DFT results

Crystal; Case; Method; Remark; Result
methylated a-SiO2 (SiOCH model) with 2.8 Si-CH3 and 1.4 OH per nm²; reaction OH* + aniline → NHPh* + H2O, 1.45 nm² surface unit cell; ωB97M-V//r2SCAN+rVV10; "not checked against measurements; one patch of a glass that a learned potential made; the slab may have a lower form"; "E(adsorbed products) − E(separated reactants) -0.31 eV; ΔE, separated reactants → separated products 0.11 eV; energy cost of desorbing the volatile by-product 0.41 eV"
reaction TaCp2* → Ta(Cp)* + (Cp)* on Si-terminated TaSi2(10-12); -; RPBE//rev-vdW-DF2; "the surface itself rearranges; the barrier may be far too high, as the path may not begin at the reactant's lowest pose"; E_a from the adsorbed reactant 0.49 eV
amorphous indium zinc oxide with an atomic In:Zn ratio of 2:1; "O atom (bonded to 4 In; 3.32 Å from the defect) at an O vacancy holding two H (charge +2; as one H on metal and a hydroxyl; the missing O was bonded to 2 In and 2 Zn; nearest metals In at 2.0 Å, Zn at 2.1 Å, In at 2.7 Å, Zn at 3.3 Å and Zn at 3.4 Å)"; HSE06 on r2SCAN geometries; "such values missed their lab check; a learned potential made the glass"; C_Q (e²qQ/h) of ¹⁷O -2.43 MHz
Si3N4-covered Si(111); model's 50 Si atoms bonded to four N in the amorphous Si3N4 in a stack; PBEsol on HSE06 geometries; "atoms' shifts narrowly missed their lab check; one small model of the interface; the frozen core made Si's shifts 12% too large in test molecules; includes this model's interface dipole"; "site-averaged Si 2p XPS binding energy shift from the mean peak position inside the Si (initial-state approximation) 1.02 eV; lowest value of the initial-state Si 2p core-level shift (CLS) with the mean line inside the Si taken as zero -0.07 eV; Si 2p ΔBE_max (initial state, vs. Si-interior mean) 1.76 eV"
adlayer of iPr-amd on Ni/Si-terminated NiSi(010) (axes b < a < c); 1.73 nm² cell, iPr-amd: N,N'-diisopropylacetamidinate; rev-vdW-DF2; -; "work function at an adsorbate density of 0.6 nm⁻² 3.93 eV; q_Bader per adsorbate (average, 0.6 nm⁻²) -0.91 e; work function at an adsorbate density of 1.2 nm⁻² 3.26 eV; q_Bader per adsorbate (average, 1.2 nm⁻²) -0.95 e; work function at an adsorbate density of 1.7 nm⁻² 2.89 eV; q_Bader per adsorbate (average, 1.7 nm⁻²) -0.91 e"
an O vacancy near the interface of amorphous HfO2 on amorphous InGaZn4O7; 0.9 Å into the amorphous InGaZn4O7 from interface 2; DFT (r2SCAN); "one site in one model; shallow levels aren't counted; a nearby site is lower; a lower state of another sort isn't counted; a lower structure may be missing"; "equilibrium trap charge state with E_F at E_v of a-InGaZn4O7 2 e; charge state of lowest formation energy at the conduction band minimum of amorphous InGaZn4O7 0.00 e"
perovskite (BaTiO3)_8 containing 1 substitutional Zr at Ti positions; sp. gr. R3m, zero applied stress; DD-PBE0 on r2SCAN+rVV10 geometries; not checked against measurements; calculated VBM–CBM gap 4.07 eV
SiHCl3 on fluorinated β-phase Ga2O3(010) with terminal and bridging F densities of 2.9 and 8.7 nm⁻²; non-dissociative adsorption, θ = 0.73 nm⁻²; r2SCAN+rVV10; "the surface is metastable, as it has a lower form; at best metastable, as a reacted form is lower in r2SCAN+rVV10"; "q_ads (Bader, net) 0.27 e; VL shift upon adsorption -0.44 eV"